Calculated properties

formula  symmetry  system  method  surface formation energy [J/m²]
LaNiSb  P63/mmc  (11-20) surface, 6.5 Å film  DFT-r2SCAN  1.19